{"formula": "SrAgIn", "sg": "P-62m", "xc": "GGA-PBEsol", "volume [Å³ per atom]": 26.1}